First-principles data

Ru$_{5}$Ta$_{2}$As (space group No. 55)
functional: PBEsol
E$_{f}$: -0.4 eV/atom